Calculated properties

| Compound | System | Functional | Remark | Result |
|---|---|---|---|---|
| gas-phase protolysis TiCpCl3 + HBr → TiCpBrCl2 + HCl | - | ωB97M-V//ωB97X-D3(BJ) | this method missed its lab check on activation energies | singlet TS enthalpy relative to isolated reactants (T = 298 K) 57.0 kJ/mol |
| the gas-phase ligand exchange TiCpCl3 + AlCl3 → TiCl4 + AlCpCl2 | - | r²SCAN-D4//ωB97X-D3(BJ) | not checked against measurements | singlet TS enthalpy relative to isolated reactants (T = 298 K) 69.5 kJ/mol |
| gas-phase ligand exchange via proton transfer ZrCl₄ + HN(CH₃)₂ → Zr(N(CH₃)₂)Cl₃ + HCl | - | ωB97M-V//ωB97X-D3(BJ) | this method missed its lab check on activation energies; the saddle lies below the separated products | singlet TS enthalpy relative to isolated reactants (T = 298 K) 53.6 kJ/mol |
| the gas-phase addition WOF4 + SiCl(CH3)3 → W(Si(CH3)3(O))ClF4 | - | PW6B95-D3(BJ)//ωB97X-D3(BJ) | not checked against measurements | singlet TS enthalpy relative to isolated reactants (T = 298 K) 74.5 kJ/mol |
| gas-phase silylation reaction IrCl₃ + SiHCl₃ → Ir(SiCl₃)Cl₂ + HCl | - | ωB97M-V//ωB97X-D3(BJ) | not checked against measurements; strong spin-orbit coupling is left out | 298 K activation enthalpy for the triplet channel measured from the separated-reactant asymptote -40.9 kJ/mol |
| gas-phase protolysis of Ni(acac)2 by HCOOH to Ni(HCOO)(acac) + Hacac | Hacac: acetylacetone (enol), acac: acetylacetonate | ωB97M-V//ωB97X-D3(BJ) (ωB97X-V for some structures) | this method missed its lab check on activation energies; the saddle lies below the separated products; a ground state's spin is unsure | 298 K activation enthalpy for the triplet channel measured from the separated-reactant asymptote -7.3 kJ/mol |
| gas-phase abstraction Ru(acac)3 + OH → Ru(CH3C(O)CHC(CH2)O)(acac)2 + H2O | acac: acetylacetonate | PBE0-D3(BJ)//ωB97X-D3(BJ) | the same calculation in ωB97M-V missed its lab check on activation energies | 298 K activation enthalpy for the triplet channel measured from the separated-reactant asymptote -27.7 kJ/mol |
| the gas-phase abstraction MoH2(EtCp)2 + CH3 → MoH(EtCp)2 + CH4 | - | ωB97M-V//ωB97X-D3(BJ) | this method missed its lab check on activation energies | activation enthalpy at 298 K relative to the separated reactants on the doublet surface 3.6 kJ/mol |
| gas-phase reaction between Si(OCH₃)₄ and CH₃ yielding Si(OCH₂)(OCH₃)₃ and CH₄ by abstraction | - | PW6B95-D3(BJ)//ωB97X-D3(BJ) | the same calculation in ωB97M-V missed its lab check on activation energies | activation enthalpy at 298 K relative to the separated reactants on the doublet surface 32.6 kJ/mol |
| homogeneous gas-phase protolytic reaction between TiCl₄ and CH₃SH producing Ti(CH₃S)Cl₃ and HCl | - | PBE0-D3(BJ)//ωB97X-D3(BJ) | the same calculation in ωB97M-V missed its lab check on activation energies | singlet TS enthalpy relative to isolated reactants (T = 298 K) 57.1 kJ/mol |
| formation of SiH₂ISiHClI from SiH₂I₂ and SiHCl via gas-phase insertion | - | PBE0-D3(BJ)//ωB97X-D3(BJ) | the same calculation in ωB97M-V missed its lab check on activation energies | singlet TS enthalpy relative to isolated reactants (T = 298 K) -42.0 kJ/mol |
| gas-phase protonolysis Si(CH₃)₃(N(CH₃)₂) + HBr → SiBr(CH₃)₂(N(CH₃)₂) + CH₄ | - | PBE0-D3(BJ)//ωB97X-D3(BJ) | the same calculation in ωB97M-V missed its lab check on activation energies | singlet TS enthalpy relative to isolated reactants (T = 298 K) 94.5 kJ/mol |
| homogeneous gas-phase protolytic reaction between WOF₂I₂ and HI producing WOFI₃ and HF | - | ωB97M-V//ωB97X-D3(BJ) | this method missed its lab check on activation energies | singlet TS enthalpy relative to isolated reactants (T = 298 K) 73.1 kJ/mol |
| homogeneous gas-phase protolytic reaction between InCl₃ and PH₃ producing In(PH₂)Cl₂ and HCl | - | PW6B95-D3(BJ)//ωB97X-D3(BJ) | the same calculation in ωB97M-V missed its lab check on activation energies | singlet TS enthalpy relative to isolated reactants (T = 298 K) 53.5 kJ/mol |
| ligand redistribution Ti(CH₃)Cl₃(g) + Zn(C₂H₅)₂(g) → Ti(C₂H₅)Cl₃(g) + Zn(C₂H₅)(CH₃)(g) | - | r²SCAN-D4//ωB97X-D3(BJ) | not checked against measurements; a lower saddle may exist | singlet TS enthalpy relative to isolated reactants (T = 298 K) 17.0 kJ/mol |
| the gas-phase insertion SiH(CH3)3 + GeH2 → CH3GeH2SiH(CH3)CH3 | - | r²SCAN-D4//ωB97X-D3(BJ) | the same calculation in ωB97M-V missed its lab check on activation energies | singlet TS enthalpy relative to isolated reactants (T = 298 K) 42.2 kJ/mol |
| homogeneous gas-phase protolytic reaction between Ta(CH₃O)₂I₃ and CH₃OH producing Ta(CH₃O)₃I₂ and HI | - | ωB97M-V//ωB97X-D3(BJ) | this method missed its lab check on activation energies | singlet TS enthalpy relative to isolated reactants (T = 298 K) -7.1 kJ/mol |
| gas-phase ligand metathesis Al(N(CH₃)₂)3 + Si₂H₆ → AlH(N(CH₃)₂)2 + CH₃N(CH₃)SiH₂SiH₃ | - | PBE0-D3(BJ)//ωB97X-D3(BJ) | not checked against measurements; the saddle lies below the separated products | singlet TS enthalpy relative to isolated reactants (T = 298 K) 4.6 kJ/mol |
| formation of CH₃Si(CH₃)₂SiClF₂ from SiCl(CH₃)₃ and SiF₂ via gas-phase insertion | - | r²SCAN-D4//ωB97X-D3(BJ) | the same calculation in ωB97M-V missed its lab check on activation energies | singlet TS enthalpy relative to isolated reactants (T = 298 K) 43.3 kJ/mol |
| reaction of Ir(EtCp)(CO)2 with NH₂ in the gas phase to form Ir(cyclo[C(CHCH₃)CHCHCHCH])(CO)₂ + NH₃ | - | ωB97M-V//ωB97X-D3(BJ) | this method missed its lab check on activation energies | activation enthalpy at 298 K relative to the separated reactants on the doublet surface 19.7 kJ/mol |
| the gas-phase abstraction RhH(CO)4 + O → Rh(CO)4 + OH | - | PBE0-D3(BJ)//ωB97X-D3(BJ) | the same calculation in ωB97M-V missed its lab check on activation energies; a lower saddle may exist | 298 K activation enthalpy for the triplet channel measured from the separated-reactant asymptote -9.3 kJ/mol |
| ligand redistribution SnH₂(CH₃)₂(g) + SiH₄(g) → SnH₃(CH₃)(g) + SiH₃CH₃(g) | - | PBE0-D3(BJ)//ωB97X-D3(BJ) | not checked against measurements | singlet TS enthalpy relative to isolated reactants (T = 298 K) 248.4 kJ/mol |
| homogeneous gas-phase protolytic reaction between MoO₂(CH₃O)Cl and CH₃OH producing MoO₂(CH₃O)₂ and HCl | - | CCSD(T)//ωB97X-D3(BJ) | the same calculation in ωB97M-V missed its lab check on activation energies; its basis overbinds saddles with such heavy atoms, so the barrier is probably too low | singlet TS enthalpy relative to isolated reactants (T = 298 K) 21.4 kJ/mol |
| gas-phase oxidative addition Ir(EtCp)(CO) + H2O → IrH(EtCp)(OH)(CO) | - | PBE0-D3(BJ)//ωB97X-D3(BJ) | the same calculation in ωB97M-V missed its lab check on activation energies; strong spin-orbit coupling is left out | singlet TS enthalpy relative to isolated reactants (T = 298 K) -33.1 kJ/mol |
| ligand redistribution MoF₅(g) + BCl₃(g) → MoClF₄(g) + BCl₂F(g) | - | ωB97M-V//ωB97X-D3(BJ) | not checked against measurements | activation enthalpy at 298 K relative to the separated reactants on the doublet surface -19.1 kJ/mol |
| gas-phase protolysis Hf(N(CH3)2)3Cp + N2H4 → Hf(N(CH3)2)2(NH2NH)Cp + HN(CH3)2 | - | PW6B95-D3(BJ)//ωB97X-D3(BJ) | the same calculation in ωB97M-V missed its lab check on activation energies | singlet TS enthalpy relative to isolated reactants (T = 298 K) 12.1 kJ/mol |
| homogeneous gas-phase protolytic reaction between SiCl₄ and (CH₃)₂NNH₂ producing SiCl₃NHN(CH₃)₂ and HCl | - | ωB97M-V//ωB97X-D3(BJ) | this method missed its lab check on activation energies | singlet TS enthalpy relative to isolated reactants (T = 298 K) 65.3 kJ/mol |
| the gas-phase oxidative addition IrCp + NH3 → IrH(NH2)Cp | - | PBE0-D3(BJ)//ωB97X-D3(BJ) | the same calculation in ωB97M-V missed its lab check on activation energies; strong spin-orbit coupling is left out | 298 K activation enthalpy for the triplet channel measured from the separated-reactant asymptote -83.3 kJ/mol |
| the gas-phase addition MoO2Cl2 + GeH4 → Mo(GeH3O)(OH)Cl2 | - | PBE0-D3(BJ)//ωB97X-D3(BJ) | not checked against measurements | singlet TS enthalpy relative to isolated reactants (T = 298 K) 149.6 kJ/mol |
| WO₂Cl₂ + HBr → WO(OH)BrCl₂ (addition, gas phase) | - | ωB97M-V//ωB97X-D3(BJ) | not checked against measurements; part of the path wasn't followed, so the barrier may be higher | singlet TS enthalpy relative to isolated reactants (T = 298 K) 36.4 kJ/mol |
| ligand redistribution SnCl₄(g) + GeH₄(g) → SnHCl₃(g) + GeH₃Cl(g) | - | ωB97M-V//ωB97X-D3(BJ) | not checked against measurements | singlet TS enthalpy relative to isolated reactants (T = 298 K) 145.6 kJ/mol |
| homogeneous gas-phase protolytic reaction between SiHF₃ and H₂ producing SiH₂F₂ and HF | - | CCSD(T)//ωB97X-D3(BJ) | the same calculation in ωB97M-V missed its lab check on activation energies | singlet TS enthalpy relative to isolated reactants (T = 298 K) 269.2 kJ/mol |